With rev-vdW-DF2, we obtain for the reaction CHOH* → COH* + H* on Ni/Si-terminated NiSi(010) (axes b < a < c) (remark: this method missed its lab check) a forward barrier E_a,fwd, referenced to the adsorbed reactant of 0.97 eV. Calculations on the reaction Ru(acac)2(CO)2* → Ru(acac)(CO)2* + acac* on Al-terminated RuAl(100) (acac: acetylacetonate) with r²SCAN+rVV10//rev-vdW-DF2 (remark: the same calculation in rev-vdW-DF2 missed its lab check) yield a forward barrier E_a,fwd, referenced to the adsorbed reactant of 0.52 eV and a TS energy vs. gas-phase reactant of -3.37 eV. Calculations on the reaction MoO* → Mo* + O* on Mo/Si-terminated tetragonal MoSi2(110) with r²SCAN+rVV10//rev-vdW-DF2 (remark: the same calculation in rev-vdW-DF2 missed its lab check; only an estimate, as no saddle converged) yield a forward barrier E_a,fwd, referenced to the adsorbed reactant of 0.82 eV. With rev-vdW-DF2, we obtain for the splitting of an adsorbed C2H2 molecule into 2 CH adspecies on Mo(111) (remark: this method missed its lab check; the saddle has no imaginary mode on a rigid slab) a forward barrier E_a,fwd, referenced to the adsorbed reactant of 1.01 eV and a TS energy vs. gas-phase reactant of -2.47 eV. Calculations on the reaction Co(iPr-amd)* → Co(CH3CH(CH2)NC(CH3)NCH(CH3)CH3)* + H* on Co(0001) (iPr-amd: N,N'-diisopropylacetamidinate) with rev-vdW-DF2 (remark: this method missed its lab check) yield a forward barrier E_a,fwd, referenced to the adsorbed reactant of 0.87 eV. With rev-vdW-DF2, we obtain for the fragmentation Ta(CH3O)2(a) → Ta(CH3O)(a) + CH3O(a) on (10-11)-oriented ε-TaN with nitrogen termination (remark: this method missed its lab check) a forward barrier E_a,fwd, referenced to the adsorbed reactant of 0.89 eV. With optB88-vdW//rev-vdW-DF2, we obtain for AlH(N(CH3)3)* dissociation to Al(N(CH3)3)* and H* on the Rh(111) surface (remark: the same calculation in rev-vdW-DF2 missed its lab check) a forward barrier E_a,fwd, referenced to the adsorbed reactant of 0.06 eV. With r²SCAN+rVV10//rev-vdW-DF2, we obtain for the reaction Ru(PhEt)(chd)* → Ru(cyclo[C(CHCH3)CHCHCHCHCH])(chd)* + H* on Ru(0001) precovered with 10.1 H per nm² (1.59 nm² cell, PhEt: ethylbenzene, chd: 1,3-cyclohexadiene) (remark: the same calculation in rev-vdW-DF2 missed its lab check on clean surfaces' barriers; the search may have missed a lower arrangement of the layer) a forward barrier E_a,fwd, referenced to the adsorbed reactant of 0.33 eV and a coverage-induced shift of the transition-state energy from its clean-surface value, both relative to the gas phase of 0.42 eV. Calculations on Ti(CH3)2(a) → Ti(CH2)(CH3)(a) + H(a) on the Al-terminated (110) face of Al3Ti with optB88-vdW//rev-vdW-DF2 (remark: the same calculation in rev-vdW-DF2 missed its lab check; the barrier may be too low, as DFT didn't follow the whole path) yield a forward barrier E_a,fwd, referenced to the adsorbed reactant of 0.78 eV. Calculations on the Al(CH3)3F* → Al(CH3)2F* + CH3* reaction on aluminum-terminated γ-TiAl(110) with RPBE//rev-vdW-DF2 yield a forward barrier E_a,fwd, referenced to the adsorbed reactant of 0.33 eV. With RPBE//rev-vdW-DF2, we obtain for Al(CH3CH(CH2)CH3)3Cl* → Al(CH3CH(CH2)CH3)2Cl* + CH3CH(CH2)CH3* on the Al/Sc-terminated Al3Sc(111) surface a forward barrier E_a,fwd, referenced to the adsorbed reactant of 0.80 eV. With RPBE//rev-vdW-DF2, we obtain for the Al–I scission reaction Al(C5H7O2)I2* → Al(C5H7O2)I* + I* (C5H7O2 = acac) on Al/Rh-terminated RhAl(110) (acac: acetylacetonate) (remark: an adsorbate has partly split; the barrier may be too low, as DFT didn't follow the whole path) a forward barrier E_a,fwd, referenced to the adsorbed reactant of 0.03 eV. With r²SCAN+rVV10//rev-vdW-DF2, we obtain for the surface reaction AlH3_ads → AlH2_ads + H_ads on single-crystal Ni(111) (remark: the same calculation in rev-vdW-DF2 missed its lab check; a reactant or product has no intact minimum; further bonds break past the saddle) a forward barrier E_a,fwd, referenced to the adsorbed reactant of 0.06 eV and a TS energy vs. gas-phase reactant of -2.72 eV. Calculations on the reaction Co(tmeda)Cl2* → Co(CH3N(CH3)CH2CHN(CH3)CH3)Cl2* + H* on Al/Co-terminated CoAl(110) (tmeda: tetramethylethylenediamine) with rev-vdW-DF2 (remark: this method missed its lab check) yield a forward barrier E_a,fwd, referenced to the adsorbed reactant of 1.64 eV and a TS energy vs. gas-phase reactant of -0.41 eV. Calculations on the reaction cyclo[CH(Si)CHCHCHCH]* → (Cp)* + Si* on Si/Ti-terminated C54-TiSi2(131) (axes a < b < c) with rev-vdW-DF2 (remark: this method missed its lab check; the saddle is mainly another motion than the bond's breaking) yield a forward barrier E_a,fwd, referenced to the adsorbed reactant of 0.10 eV. Calculations on the reaction AlH3(N(CH3)3)* → AlH2(N(CH3)3)* + H* on Al-terminated θ-CuAl2(001) with r²SCAN+rVV10//rev-vdW-DF2 (remark: the same calculation in rev-vdW-DF2 missed its lab check) yield a forward barrier E_a,fwd, referenced to the adsorbed reactant of 0.64 eV and a TS energy vs. gas-phase reactant of -1.36 eV.